According to r²SCAN+SOC, neutral As(Si) in tetragonal Ti2SiAs3 (No. 115) (48-atom cell, from the pure elements) (remark: doubtful: it includes the strain energy of another functional's geometry) has a ΔE_f of 0.30 eV.
At the DFT-PBEsol level, neutral Si(i) in rhombohedral Ge5Si (No. 155) (48-atom cell, Ge-rich) shows a ΔE_f of 2.80 eV.
According to DFT-PBEsol, neutral S(Pt) (site 2 of 3) in trigonal SnPt3S4Se4 (No. 156) (48-atom cell, from the pure elements) (remark: doubtful: it includes the strain energy of another functional's geometry) has a ΔE_f of 1.53 eV.
At the DFT-r2SCAN level, neutral V(N) (3-fold site) in orthorhombic HPN2 (No. 19) (32-atom cell, from the pure elements) shows a ΔE_f of 3.20 eV.
According to PET-OMat-S (machine-learned potential), neutral V(Ge) (site 3 of 14) in trigonal ordered Sn0.0625Ge0.875Si0.0625 (No. 156) (64-atom cell, from the pure elements) has a ΔE_f of 2.17 eV.
At the DFT-r2SCAN level, neutral antisite vanadium on the Ru sublattice in tetragonal VRu2Zn (No. 123) (32-atom cell, from the pure elements) shows a ΔE_f of 0.43 eV.
According to r²SCAN+D3(BJ), a neutral O vacancy (site 2 of 2) in Mg2PtGaO6 (R3) (40-atom cell, from the pure elements) has a ΔE_f of 2.19 eV.
At the DFT-PBEsol level, neutral V(Ni) in monoclinic Co6PtNi2Al3 (No. 12) (24-atom cell, from the pure elements) shows a ΔE_f of 1.97 eV.
At the DFT-PBEsol level, neutral V(Au) (site 3 of 5) in orthorhombic Au5Ag (No. 38) (36-atom cell, Ag-rich) shows a ΔE_f of 0.78 eV.
At the r²SCAN+rVV10 level, neutral V(Ti) in cubic MnTiF6 (No. 225) (32-atom cell, from the pure elements) shows a ΔE_f of 12.62 eV.
According to r²SCAN+D3(BJ)-ATM, a neutral Zn-on-Rh antisite (4-fold site) in La2Rh3ZnGe4 (P-4m2) (30-atom cell, from the pure elements) (remark: doubtful: it includes the strain energy of another functional's geometry) has a ΔE_f of 0.27 eV.
At the DFT-HSE06 level, neutral V(As) (site 5 of 7) in monoclinic ordered InP0.125As0.875 (No. 6) (32-atom cell, from the pure elements) (remark: doubtful: it includes the strain energy of another functional's geometry) shows a ΔE_f of 2.84 eV.
At the rVV10 level, neutral V(Se) (next to 3 Al) in monoclinic AlAsSe3 (No. 12) (30-atom cell, from the pure elements) shows a ΔE_f of 1.62 eV.
According to PET-OMat-S (machine-learned potential), neutral Al(Ni) (site 1 of 3) in orthorhombic CoNi3Cu2Al6 (No. 38) (24-atom cell, from the pure elements) has a ΔE_f of 1.85 eV.
According to DFT-PBEsol, neutral W(Co) (site 1 of 4) in tetragonal Nb2WCo9 (No. 123) (48-atom cell, from the pure elements) has a ΔE_f of 1.18 eV.
According to PET-OMAD-S (machine-learned potential), neutral Cu(Pt) (site 4 of 5) in triclinic Pt5Cu6 (No. 1) (33-atom cell, Pt-rich) has a ΔE_f of 0.25 eV.